With PBEsol, we obtain for a (100)-oriented surface of Ta-Al compound Ta$_2$Al$_3$ (Fdd2, #43) (film 4.6 angstroms in thickness) a surface energy of 1.85 J m-2.

With HSE06, we obtain for a (110)-oriented surface of Pt-Pd-Cu compound Pt$_2$Pd$_3$Cu (P4/mmm, #123) (film 7.8 angstroms in thickness) (remark: doubtful: it includes the strain energy of another functional's geometry) a surface energy of 1.62 J m-2.

Calculations on a (001)-oriented surface of Au-Cu-In compound Au$_3$CuIn (Pmmn, #59) (film 15.6 angstroms in thickness) with HISS (remark: doubtful: it includes the strain energy of another functional's geometry) yield a surface energy of 0.90 J m-2.

With LDA, we obtain for a (110)-oriented surface of tungsten silicide (WSi) (P4/nmm, #129) (film 11.2 angstroms in thickness) (remark: doubtful: it includes the strain energy of another functional's geometry) a surface energy of 2.69 J m-2.

Calculations on the (100) surface of SrCu2Si2 (I4/mmm) (4.1 Å film) with SOGGA (remark: doubtful: it includes the strain energy of another functional's geometry) yield a surface energy of 1.25 J m-2.

Calculations on the (100) surface of CaPdGa2Ge (I4mm) (8.2 Å film) with vdW-DF3-opt1 yield a surface energy of 1.03 J m-2.

With PBEsol, we obtain for a (100)-oriented surface of Zn-In compound Zn$_2$In$_3$ (P4/mbm, #127) (film 7.2 angstroms in thickness) a surface energy of 0.56 J m-2.

Calculations on the (10-11) surface of In3Se2 (R-3m) (7.0 Å film) with PET-OMAD-S (machine-learned potential) yield a surface energy of 0.52 J m-2.

With PBEsol, we obtain for the (100) surface of La3Co2Si2N3 (I4/mmm) (5.7 Å film) a surface energy of 1.89 J m-2.

Calculations on the (11-20) surface of SrAuP (P-6m2) (8.6 Å film) with MACE-MPA-0 (machine-learned potential) yield a surface energy of 0.79 J m-2.

Calculations on a (010)-oriented surface of Ca-Cu-Sn compound Ca$_2$Cu$_2$Sn (C2/c, #15) (film 5.6 angstroms in thickness) with MACE-MPA-0 (machine-learned potential) yield a surface energy of 0.61 J m-2.

With HSE06, we obtain for a (11-20)-oriented surface of sodium silver gold telluride (Na$_2$AgAuTe$_2$) (P-6m2, #187) (film 7.0 angstroms in thickness) (remark: doubtful: it includes the strain energy of another functional's geometry) a surface energy of 0.30 J m-2.

Calculations on the (11-20) surface of ScCuIn (P63/mmc) (4.5 Å film) with r²SCAN+SOC (remark: doubtful: it includes the strain energy of another functional's geometry) yield a surface energy of 1.32 J m-2.

With PBEsol, we obtain for a (001)-oriented surface of hafnium rhodium silicide (HfRhSi) (Pnma, #62) (film 11.1 angstroms in thickness) a surface energy of 2.71 J m-2.

With HSE06, we obtain for a (100)-oriented surface of Co-Ni compound Co$_4$Ni$_5$ (I4/mmm, #139) (film 14.7 angstroms in thickness) (remark: doubtful: it includes the strain energy of another functional's geometry) a surface energy of 1.74 J m-2.

With MS0, we obtain for the (001) surface of CsAuSe2S (C2/c) (3.5 Å film) (remark: doubtful: it includes the strain energy of another functional's geometry) a surface energy of 0.10 J m-2.

Calculations on a (10-10)-oriented surface of Ru-Co compound RuCo$_3$ (P-3m1, #164) (film 11.1 angstroms in thickness) with PBEsol yield a surface energy of 2.53 J m-2.

With PBEsol, we obtain for a (100)-oriented surface of layered perovskite SRO214 (film 5.7 angstroms in thickness) a surface energy of 1.23 J m-2.

Calculations on a (010)-oriented surface of Ti-Ta-Mo compound TiTaMo$_2$ (Cmcm, #63) (film 8.9 angstroms in thickness) with HSE06 (remark: doubtful: it includes the strain energy of another functional's geometry) yield a surface energy of 2.55 J m-2.

Calculations on a (100)-oriented surface of potassium sodium chromium oxide (KNa$_2$CrO$_4$) (I-42m, #121) (film 5.7 angstroms in thickness) with PBEsol yield a surface energy of 0.43 J m-2.

Calculations on a (110)-oriented surface of Mn-Ir compound MnIr$_4$ (I4/m, #87) (film 8.5 angstroms in thickness) with r²SCAN (remark: not the ground state) yield a surface energy of 3.23 J m-2.

With HSE03, we obtain for the (100) surface of RuRh2Pt (I-4m2) (9.5 Å film) (remark: doubtful: it includes the strain energy of another functional's geometry) a surface energy of 2.72 J m-2.

With SevenNet-l3i5 (machine-learned potential), we obtain for a (100)-oriented surface of Ba-Cu-Zn compound Ba$_2$Cu$_4$Zn$_5$ (C2/m, #12) (film 5.1 angstroms in thickness) a surface energy of 0.64 J m-2.

With PET-OMat-S (machine-learned potential), we obtain for a (101)-oriented surface of Y-Sc-Ag compound Y$_3$ScAg$_2$ (P4/mmm, #123) (film 6.8 angstroms in thickness) a surface energy of 0.93 J m-2.

Calculations on a (001)-oriented surface of Ti-Ni-Al compound TiNiAl$_2$ (Cmcm, #63) (film 9.4 angstroms in thickness) with MEAM (force field) yield a surface energy of 1.90 J m-2.

With vdW-DF-C09, we obtain for a (100)-oriented surface of Pd-Au-Bi compound Pd$_4$Au$_4$Bi (I4/mmm, #139) (film 8.7 angstroms in thickness) (remark: doubtful: it includes the strain energy of another functional's geometry) a surface energy of 1.74 J m-2.

With r²SCAN+SOC, we obtain for a (101)-oriented surface of tetragonal triuranium silicide (film 4.8 angstroms in thickness) (remark: doubtful: it includes the strain energy of another functional's geometry) a surface energy of 1.76 J m-2.

With MACE-MPA-0 (machine-learned potential), we obtain for a (110)-oriented surface of Ba-Pt-Pd-Al compound BaPtPdAl$_2$ (Cmme, #67) (film 4.5 angstroms in thickness) a surface energy of 0.70 J m-2.

With HSE06, we obtain for the (010) surface of Y6As5Bi (C2/m) (6.2 Å film) (remark: doubtful: it includes the strain energy of another functional's geometry) a surface energy of 1.61 J m-2.

Calculations on a (001)-oriented surface of V-Pt compound V$_{11}$Pt (Immm, #71) (film 6.2 angstroms in thickness) with HSE06 (remark: doubtful: it includes the strain energy of another functional's geometry) yield a surface energy of 3.27 J m-2.

With HSE06, we obtain for the (11-20) surface of VTlF2 (R-3m) (4.9 Å film) (remark: doubtful: it includes the strain energy of another functional's geometry) a surface energy of 0.65 J m-2.

Calculations on a (001)-oriented surface of vanadium tungsten silicide (VW$_2$Si$_6$) (C222, #21) (film 19.3 angstroms in thickness) with HISS (remark: doubtful: it includes the strain energy of another functional's geometry) yield a surface energy of 2.47 J m-2.